Calculated properties

- CuAlxGa1−xTe2 (x = 0.125) (I-42d, #122), random substitutional alloy: r2SCAN+rVV10 volume 26.9 Å³/atom
- ZnTe1−xSx (x = 0.622) (F-43m, #216), random substitutional alloy: r2SCAN+rVV10 volume 22.4 Å³/atom